First-principles data

| compound | space group | case | method | result |
|---|---|---|---|---|
| BaGaSiH | P3m1 | face: (0 0 1) | a learned potential, on slabs that it relaxed and DFT didn't | area-weighted surface energy of the Wulff shape (MLIP-relaxed slabs, no DFT relaxation) 0.90 J/m^2; relative area of the predominant {hkl} family on the equilibrium crystal shape (ECS), from MLIP-optimized slabs without DFT reoptimization 52 %; flatness of the Wulff polyhedron based on surface slabs relaxed only with a machine-learned force field 1.05; Wulff shape elongation (MLIP-relaxed slabs, no DFT relaxation) 1; Wulff particle sphericity Ψ (surface slabs relaxed by a machine-learning force field, not DFT) 0.95; Wulff area fraction of {001} from slabs relaxed with a machine-learned potential and not with DFT 12 % |
| EuCo₂P₂ | I4/mmm | face: (0 0 1) | a learned potential, on slabs that it relaxed and DFT didn't | area-weighted surface energy of the Wulff shape (MLIP-relaxed slabs, no DFT relaxation) 1.33 J/m^2; relative area of the predominant {hkl} family on the equilibrium crystal shape (ECS), from MLIP-optimized slabs without DFT reoptimization 44 %; flatness of the Wulff polyhedron based on surface slabs relaxed only with a machine-learned force field 1.43; Wulff shape elongation (MLIP-relaxed slabs, no DFT relaxation) 1; Wulff particle sphericity Ψ (surface slabs relaxed by a machine-learning force field, not DFT) 0.93; Wulff area fraction of {001} from slabs relaxed with a machine-learned potential and not with DFT 13 % |
| Si2(CN2)N2 | Aea2 | - | a learned potential, on slabs that it relaxed and DFT didn't | area-weighted surface energy of the Wulff shape (MLIP-relaxed slabs, no DFT relaxation) 1.92 J/m^2; relative area of the predominant {hkl} family on the equilibrium crystal shape (ECS), from MLIP-optimized slabs without DFT reoptimization 23 %; flatness of the Wulff polyhedron based on surface slabs relaxed only with a machine-learned force field 1.13; Wulff shape elongation (MLIP-relaxed slabs, no DFT relaxation) 1.5; Wulff particle sphericity Ψ (surface slabs relaxed by a machine-learning force field, not DFT) 0.93 |
| TmS2 | P21/c | - | a learned potential, on slabs that it relaxed and DFT didn't | area-weighted surface energy of the Wulff shape (MLIP-relaxed slabs, no DFT relaxation) 0.81 J/m^2; relative area of the predominant {hkl} family on the equilibrium crystal shape (ECS), from MLIP-optimized slabs without DFT reoptimization 38 %; flatness of the Wulff polyhedron based on surface slabs relaxed only with a machine-learned force field 1.05; Wulff shape elongation (MLIP-relaxed slabs, no DFT relaxation) 1.06; Wulff particle sphericity Ψ (surface slabs relaxed by a machine-learning force field, not DFT) 0.91 |
| K2NiF4-type Rb₂NiF₄ | - | - | a learned potential, on slabs that it relaxed and DFT didn't | area-weighted surface energy of the Wulff shape (MLIP-relaxed slabs, no DFT relaxation) 0.33 J/m^2; relative area of the predominant {hkl} family on the equilibrium crystal shape (ECS), from MLIP-optimized slabs without DFT reoptimization 56 %; flatness of the Wulff polyhedron based on surface slabs relaxed only with a machine-learned force field 2.24; Wulff shape elongation (MLIP-relaxed slabs, no DFT relaxation) 1; Wulff particle sphericity Ψ (surface slabs relaxed by a machine-learning force field, not DFT) 0.78 |
| Li₂PdH | P3m1 | face: (0 0 1) | a learned potential, on slabs that it relaxed and DFT didn't | area-weighted surface energy of the Wulff shape (MLIP-relaxed slabs, no DFT relaxation) 0.79 J/m^2; relative area of the predominant {hkl} family on the equilibrium crystal shape (ECS), from MLIP-optimized slabs without DFT reoptimization 48 %; flatness of the Wulff polyhedron based on surface slabs relaxed only with a machine-learned force field 1; Wulff shape elongation (MLIP-relaxed slabs, no DFT relaxation) 1.4; Wulff particle sphericity Ψ (surface slabs relaxed by a machine-learning force field, not DFT) 0.92 |
| GdBC | P-6m2 | face: (0 0 1) | a learned potential, on slabs that it relaxed and DFT didn't | area-weighted surface energy of the Wulff shape (MLIP-relaxed slabs, no DFT relaxation) 1.31 J/m^2; relative area of the predominant {hkl} family on the equilibrium crystal shape (ECS), from MLIP-optimized slabs without DFT reoptimization 90 %; flatness of the Wulff polyhedron based on surface slabs relaxed only with a machine-learned force field 1; Wulff shape elongation (MLIP-relaxed slabs, no DFT relaxation) 1.75; Wulff particle sphericity Ψ (surface slabs relaxed by a machine-learning force field, not DFT) 0.89; Wulff area fraction of {001} from slabs relaxed with a machine-learned potential and not with DFT 3 % |
| SmZnPO | P4/nmm | - | a learned potential, on slabs that it relaxed and DFT didn't | area-weighted surface energy of the Wulff shape (MLIP-relaxed slabs, no DFT relaxation) 0.93 J/m^2; relative area of the predominant {hkl} family on the equilibrium crystal shape (ECS), from MLIP-optimized slabs without DFT reoptimization 99 %; flatness of the Wulff polyhedron based on surface slabs relaxed only with a machine-learned force field 1.27; Wulff shape elongation (MLIP-relaxed slabs, no DFT relaxation) 1; Wulff particle sphericity Ψ (surface slabs relaxed by a machine-learning force field, not DFT) 0.84 |
| Ta₃S₂ | P2₁ | - | a learned potential, on slabs that it relaxed and DFT didn't | area-weighted surface energy of the Wulff shape (MLIP-relaxed slabs, no DFT relaxation) 0.62 J/m^2; relative area of the predominant {hkl} family on the equilibrium crystal shape (ECS), from MLIP-optimized slabs without DFT reoptimization 68 %; flatness of the Wulff polyhedron based on surface slabs relaxed only with a machine-learned force field 3.72; Wulff shape elongation (MLIP-relaxed slabs, no DFT relaxation) 1.7; Wulff particle sphericity Ψ (surface slabs relaxed by a machine-learning force field, not DFT) 0.61 |
| CuSnF₆ | P-1 | - | a learned potential, on slabs that it relaxed and DFT didn't | area-weighted surface energy of the Wulff shape (MLIP-relaxed slabs, no DFT relaxation) 0.32 J/m^2; relative area of the predominant {hkl} family on the equilibrium crystal shape (ECS), from MLIP-optimized slabs without DFT reoptimization 37 %; flatness of the Wulff polyhedron based on surface slabs relaxed only with a machine-learned force field 1.16; Wulff shape elongation (MLIP-relaxed slabs, no DFT relaxation) 1.09; Wulff particle sphericity Ψ (surface slabs relaxed by a machine-learning force field, not DFT) 0.80 |
| EuIr₂B₂ | I4/mmm | face: (0 0 1) | a learned potential, on slabs that it relaxed and DFT didn't | area-weighted surface energy of the Wulff shape (MLIP-relaxed slabs, no DFT relaxation) 1.82 J/m^2; relative area of the predominant {hkl} family on the equilibrium crystal shape (ECS), from MLIP-optimized slabs without DFT reoptimization 30 %; flatness of the Wulff polyhedron based on surface slabs relaxed only with a machine-learned force field 1.6; Wulff shape elongation (MLIP-relaxed slabs, no DFT relaxation) 1; Wulff particle sphericity Ψ (surface slabs relaxed by a machine-learning force field, not DFT) 0.93; Wulff area fraction of {001} from slabs relaxed with a machine-learned potential and not with DFT 21 % |
| Ti₂Hg₂C | P-3m1 | face: (0 0 1) | a learned potential, on slabs that it relaxed and DFT didn't | area-weighted surface energy of the Wulff shape (MLIP-relaxed slabs, no DFT relaxation) 1.52 J/m^2; relative area of the predominant {hkl} family on the equilibrium crystal shape (ECS), from MLIP-optimized slabs without DFT reoptimization 36 %; flatness of the Wulff polyhedron based on surface slabs relaxed only with a machine-learned force field 1.33; Wulff shape elongation (MLIP-relaxed slabs, no DFT relaxation) 1; Wulff particle sphericity Ψ (surface slabs relaxed by a machine-learning force field, not DFT) 0.88; Wulff area fraction of {001} from slabs relaxed with a machine-learned potential and not with DFT 29 % |
| RhIr4CuIn2B2 | P4/mbm | - | a learned potential, on slabs that it relaxed and DFT didn't | area-weighted surface energy of the Wulff shape (MLIP-relaxed slabs, no DFT relaxation) 2.11 J/m^2; relative area of the predominant {hkl} family on the equilibrium crystal shape (ECS), from MLIP-optimized slabs without DFT reoptimization 41 %; flatness of the Wulff polyhedron based on surface slabs relaxed only with a machine-learned force field 1; Wulff shape elongation (MLIP-relaxed slabs, no DFT relaxation) 1.1; Wulff particle sphericity Ψ (surface slabs relaxed by a machine-learning force field, not DFT) 0.96 |
| SrScSb | I4/mmm | face: (0 0 1) | a learned potential, on slabs that it relaxed and DFT didn't | area-weighted surface energy of the Wulff shape (MLIP-relaxed slabs, no DFT relaxation) 0.70 J/m^2; relative area of the predominant {hkl} family on the equilibrium crystal shape (ECS), from MLIP-optimized slabs without DFT reoptimization 41 %; flatness of the Wulff polyhedron based on surface slabs relaxed only with a machine-learned force field 1.77; Wulff shape elongation (MLIP-relaxed slabs, no DFT relaxation) 1; Wulff particle sphericity Ψ (surface slabs relaxed by a machine-learning force field, not DFT) 0.87; Wulff area fraction of {001} from slabs relaxed with a machine-learned potential and not with DFT 41 % |
| Au₂ZrAl | Fm-3m | face: (1 1 1) | a learned potential, on slabs that it relaxed and DFT didn't | area-weighted surface energy of the Wulff shape (MLIP-relaxed slabs, no DFT relaxation) 1.65 J/m^2; relative area of the predominant {hkl} family on the equilibrium crystal shape (ECS), from MLIP-optimized slabs without DFT reoptimization 31 %; flatness of the Wulff polyhedron based on surface slabs relaxed only with a machine-learned force field 1; Wulff shape elongation (MLIP-relaxed slabs, no DFT relaxation) 1; Wulff particle sphericity Ψ (surface slabs relaxed by a machine-learning force field, not DFT) 0.98; Wulff area fraction of {111} from slabs relaxed with a machine-learned potential and not with DFT 10 % |
| SrLa₃Ga₄Al₂ | Pmmn | - | a learned potential, on slabs that it relaxed and DFT didn't | area-weighted surface energy of the Wulff shape (MLIP-relaxed slabs, no DFT relaxation) 0.73 J/m^2; relative area of the predominant {hkl} family on the equilibrium crystal shape (ECS), from MLIP-optimized slabs without DFT reoptimization 52 %; flatness of the Wulff polyhedron based on surface slabs relaxed only with a machine-learned force field 2.42; Wulff shape elongation (MLIP-relaxed slabs, no DFT relaxation) 1.03; Wulff particle sphericity Ψ (surface slabs relaxed by a machine-learning force field, not DFT) 0.80 |
| SrZrF₆ | Cmme | - | a learned potential, on slabs that it relaxed and DFT didn't | area-weighted surface energy of the Wulff shape (MLIP-relaxed slabs, no DFT relaxation) 0.55 J/m^2; relative area of the predominant {hkl} family on the equilibrium crystal shape (ECS), from MLIP-optimized slabs without DFT reoptimization 33 %; flatness of the Wulff polyhedron based on surface slabs relaxed only with a machine-learned force field 1.39; Wulff shape elongation (MLIP-relaxed slabs, no DFT relaxation) 1.06; Wulff particle sphericity Ψ (surface slabs relaxed by a machine-learning force field, not DFT) 0.92 |
| Ca₂PbZr₃N₄ | R-3m | - | a learned potential, on slabs that it relaxed and DFT didn't | area-weighted surface energy of the Wulff shape (MLIP-relaxed slabs, no DFT relaxation) 1.13 J/m^2; relative area of the predominant {hkl} family on the equilibrium crystal shape (ECS), from MLIP-optimized slabs without DFT reoptimization 90 %; flatness of the Wulff polyhedron based on surface slabs relaxed only with a machine-learned force field 1.01; Wulff shape elongation (MLIP-relaxed slabs, no DFT relaxation) 1; Wulff particle sphericity Ψ (surface slabs relaxed by a machine-learning force field, not DFT) 0.83 |